We ran PBEsol ΔSCF on r²SCAN+rVV10 geometries on an F atom (bonded to Si of the surface; the lower in binding energy of 2 such) of reacted F2 (split into 2 × F (on Si)) on amorphous Si$_{3}$N$_{4}$ with areal densities of 4.3 × 10¹⁴ NH$_{2}$/cm² and 4.3 × 10¹⁴ NH/cm² (coverage 0.86 per nm²) (remark: not checked against measurements; one small patch, and a learned potential made the glass; the surface is metastable, as it has a lower form; other products may be lower) and found that its F 1s core-electron binding energy shift (ΔCEBE) relative to F bound to F in an isolated F$_{2}$ molecule is -7.27 eV.
We ran LDA on HfO$_{2}$ (polar orthorhombic, Pca2_1) co-doped with La on 6.25% and Sc on 6.25% of cation sites, with charge-compensating vacancies on 3.12% of the O sublattice (stress-free, one quasi-random Hf28La2Sc2O62 cell) (remark: not checked against measurements) and found that its a-axis lattice constant is 5.196 Å, its lattice constant b is 4.993 Å and its c-axis lattice parameter is 5.046 Å.
When NO/α-quartz SiO$_{2}$(0001) (bare, Si–O–Si-terminated) (coverage 0.70 per nm², intact) is calculated with r²SCAN+rVV10, the d$_{min}$(N_ads···O_surf), nonbonded is 2.93 Å and the largest change in N-O bond length on adsorption is 0.001 Å.
We ran rev-vdW-DF2 on Mo(110) slab with adsorbed atomic Cl (remark: this method missed its lab check on binding energies) and found that its harmonic free energy of adsorption at 10 Pa and 200 °C is -3.40 eV, its harmonic free energy of adsorption at 10 Pa and 300 °C is -3.19 eV and its harmonic free energy of adsorption at 10 Pa and 400 °C is -2.98 eV.
When Ti6/Al(111) (unreacted with the surface) is calculated with PBEsol (remark: the same calculation in r2SCAN+rVV10 missed its lab check; a larger cell may hold a lower, longer shape; rests on an intact structure that is metastable against reacting with the surface), the energy of the heaped or upright form less the flat-lying form is 0.54 eV.
When a P monovacancy in 3C-GaP (in its lowest form at each charge) is calculated with r²SCAN (remark: one charge would lose its carrier to a band; not checked against measurements), the E(3+/+) - E$_{VBM}$ is -0.13 eV, the pressure derivative of the (+3/+1) level position above the valence-band maximum is -87 meV/GPa and the d(E$_{C}$ − E$_{T}$)/dp, +3/+1 level is 68 meV/GPa.
We ran HSE06 on an Os-for-In substitution in bixbyite In$_{2}$O$_{3}$ in No. 206 (in its lowest form at each charge) (remark: the supercell may bias an open shell's anisotropy; not checked against measurements) and found that its formation energy shift per percent of tensile biaxial (001) strain, q = +2, at E$_{F}$ = E$_{V}$ is 36 meV/%, its dE_f/dε for uniaxial stress ∥ [110] (ε > 0 in tension, q = +2, E$_{F}$ = E$_{VBM}$, min. over orientations) is -5 meV/% and its strain coefficient of the formation energy (tension positive) for uniaxial loading along [110] with free lateral relaxation, most positive over orientations, charge +2, Fermi level at E$_{V}$ is 29 meV/%.
We ran HSE06 on tetragonal (P42/nmc) ZrO2 with Si on 9.38% of the cation sites (stress-free, one quasi-random Zr29Si3O64 cell) (remark: not checked against measurements; the tetragonal cell is distorted, and is tetragonal only on average; the cell is held, and may deform if free) and found that its ε$_{∞}$ (mean) is 4.56.
We ran r²SCAN+rVV10 on one Ru atom on free-standing pristine monolayer 1H-WSe2, at 2% biaxial tension (remark: not checked against measurements; a trap on the path costs more to leave) and found that its penetration barrier through the sheet from the landing site is 0.66 eV.
When C2H6 adsorbed on Ru(0001) is calculated with optB88-vdW//rev-vdW-DF2 (remark: the same calculation in rev-vdW-DF2 missed its lab check on binding energies), the harmonic free energy of adsorption at 10 Pa and 200 °C is 0.65 eV, the harmonic free energy of adsorption at 10 Pa and 300 °C is 0.84 eV and the harmonic free energy of adsorption at 10 Pa and 400 °C is 1.04 eV.
When Al on Si's site next to a vacancy of Si in diamond cubic Si in Fd-3m (net spin 1 μB at charge 0 and 2 μB at charge -1) is calculated with HISS (remark: the spin is unsure; such barriers missed their lab check, and real ones can be far lower), the E$_{b}$,n (classical, CC diagram, q = 0 before capture) is 1.48 eV, the electron capture barrier from Marcus theory (initial charge state 0) is 0.43 eV and the hole capture barrier from Marcus theory (initial charge state -1) is 0.27 eV.
We ran r²SCAN+rVV10 on AlMe3 adsorbed on bare hexagonal La2O3(0001) (coverage 0.83 per nm², intact) (remark: not checked against measurements; counts from the monomer, though the vapour can be largely dimers) and found that its E$_{ad}$ (negative values indicate attraction to the surface) is -2.55 eV.
When F bound to the N vacancy in cubic TiN in No. 225 (F next to 6 Ti and 12 N) is calculated with r²SCAN+rVV10 on rescaled r²SCAN geometries (remark: not checked against measurements), the vacancy trapping energy of interstitial fluorine neglecting zero-point energy (positive when trapping is favorable) is 5.72 eV and the F–vacancy binding energy (relative to interstitial F, positive for attraction, with r2SCAN ZPE correction) is 5.78 eV.
We ran PBEsol ΔSCF on r²SCAN+rVV10 geometries on a C atom (bonded to 3 H and C; one of 3 alike) of intact adsorbed (2,4-dimethylpentadienyl)(ethylcyclopentadienyl)ruthenium on bare W(110) (coverage 0.88 per nm²) (remark: its lab check passed, but had no case like this; partly dissociated, with a bond stretched by over 18%) and found that its BE(C 1s) relative to the Fermi edge with single-line experimental calibration is 285.00 eV.
We ran r²SCAN+rVV10 on the monoclinic polymorph of Hf$_{0.5}$Zr$_{0.5}$O$_{2}$ (space group P21/c) (clamped to the polar phase's (011) plane at -2% biaxial strain, in its own lowest orientation, one quasi-random Hf16Zr16O64 cell) (remark: not checked against measurements) and found that its mean static dielectric constant at fixed strain is 20.5, its static permittivity normal to the film (at fixed strain, with its long axis at about 45° to the film's normal, its twofold axis in the film's plane and the normal within its acute angle) is 18.2, its ε$_{∞}$ (mean) is 4.71, its lowest principal low-frequency permittivity at constant strain, electronic plus ionic is 15.9, its median principal value of the static relative permittivity tensor, constant strain is 21.0 and its largest eigenvalue of the static dielectric tensor at fixed strain is 24.7.
When an I atom (bonded to Si, and to Ga of the surface) of intact adsorbed SiH2I2 on bare amorphous InGaZnO4 (coverage 0.86 per nm²) is calculated with r²SCAN on r²SCAN+rVV10 geometries (remark: one small patch, and a learned potential made the glass; at best metastable, as a reacted form is lower), the ground-state Bader charge of I is -0.47 e, the final-state Bader charge of I, including the core-hole charge is 0.10 e and the adsorbate Bader electron gain in the core-hole state (overstates charge transfer) is 0.27.
We ran transition-state theory on rev-vdW-DF2//r²SCAN+rVV10 on the reaction O-H* + MoO2Cl2 → O-MoO2Cl* + HCl (first ligand exchange) on hydroxylated anatase TiO$_{2}$(001) with 4.7×10¹⁴ cm⁻² terminal OH groups (1.28 nm² cell) (remark: r2SCAN+rVV10 missed its lab check on barriers; the products lie above the transition state) and found that its log10 of the reaction rate per free site in s⁻¹ from the gas at 1 Torr and 100 °C is 1.6, its log10 of the reaction rate per free site in s⁻¹ from the gas at 1 Torr and 200 °C is 1.1, its log10 of the reaction rate per free site in s⁻¹ from the gas at 1 Torr and 300 °C is 0.8 and its log10 of the reaction rate per free site in s⁻¹ from the gas at 1 Torr and 400 °C is 0.6.
We ran r²SCAN on Cu solute atom in the Σ7 (321)/[$\bar{1}$11] symmetric tilt GB in face-centred cubic Rh (one solute atom per 0.81 nm²) (remark: this method missed its lab check) and found that its energy change on moving the solute from a substitutional site in bulk Rh to the most stable segregation site is -0.19 eV.
When polar orthorhombic ZrO$_{2}$ (space group Pca2_1) with 6.25% of the cations replaced by Y and 6.25% by Nb (stress-free, one quasi-random Zr28Y2Nb2O64 cell, single domain, axis 1 the long one and 3 along the polarization as counted from fluorite) is calculated with LDA (remark: not checked against measurements), the piezoelectric modulus e$_{33}$ is -1.82 C m⁻², the piezoelectric modulus e$_{31}$ is -1.30 C m⁻², the piezoelectric modulus e$_{32}$ is -1.72 C m⁻², the piezoelectric modulus e$_{15}$ is -0.18 C m⁻² and the piezoelectric modulus e$_{24}$ is 0.82 C m⁻².
We ran PBEsol + Landauer transport on the Σ7 (41-50) twin boundary in WC-type MoP (remark: the same calculation in r2SCAN missed its lab check on pure metals' clean boundaries) and found that its area-normalized resistance is 3.15 fΩ m², its electron reflection coefficient R (mean) is 66.1 % and its Landauer G/A is 0.2094 ×10¹⁵ S/m².
When the gas-to-solid reaction forming one MoSi$_{2}$(s) from MoBr$_{4}$(g) and 4 SiH$_{3}$N(CH$_{3}$)$_{2}$(g), with 4 HN(CH$_{3}$)$_{2}$(g), 2 SiBr$_{2}$(g) and 4 H$_{2}$(g) as by-products is calculated with ωB97M(2) with measured sublimation enthalpies and rev-vdW-DF2's formation energy of the solid (remark: the same calculation in ωB97M-V missed its lab check), the reaction enthalpy at 298 K is -0.37 eV.
When oxygen vacancy (V_O) in amorphous gallium zinc oxide with Ga:Zn = 1:5 (150-atom sample no. 1, Fermi level at the conduction band minimum, against ½O2) is calculated with HISS (remark: a learned potential made the glass; not checked against measurements), the sum of the lowest formation energy and the long-range migration barrier, charge +2 is 5.36 eV.
When Cu5/Ir(111) (lowest form found, unreacted with the surface) is calculated with RPBE (remark: the same calculation in r2SCAN+rVV10 missed its lab check), the energy gain per atom on clustering of isolated adatoms (positive if clustering is favourable) is 0.19 eV, the ΔE for detaching one adatom to infinite separation on the surface is 0.31 eV, the energy per atom relative to the bulk metal is 0.10 eV, the average binding energy per atom of the supported cluster, free-atom reference (positive = bound) is 2.93 eV and the energy cost of dividing into two surface-bound clusters with 3 and 2 atoms is 0.42 eV.
When the cleavage of the Sn–O bond by H$_{3}$PO$_{4}$ in water for the Sn(OH)$_{3}$-OSn(OH)$_{3}$ cluster model of SnO$_{2}$ (3 further explicit waters, etchant at 1 mol/L, a path on which the metal first binds the new group) is calculated with LC-ωPBE-D3(BJ)/SMD//B3LYP-D4 (remark: this method missed its lab check; the change with temperature is unreliable; rough, as its top isn't a saddle; the metal has fewer neighbors than in many solids, so may react far more easily than its film; the metal may hold too few waters; ωB97M-V's barriers on metals are below measured ones; forms with a further bridge, which can be much lower, were left out), the log10 of the Eyring rate constant per bond (s⁻¹) at 80 °C and 1 M etchant is 6.2 and the log10 of the Eyring rate constant per bond (s⁻¹) at 160 °C and 1 M etchant is 7.3.